At the r2SCAN meta-GGA level, Li3RaAs2 (C2/m, #12) shows an electrons per atom (filled shells, As 4s) of 1.7, a band centre from the valence band top (filled shells, As 4s) of -9.74 eV, an electrons per atom (filled shells, As 4p) of 4.7 and a band centre from the valence band top (filled shells, As 4p) of -1.78 eV.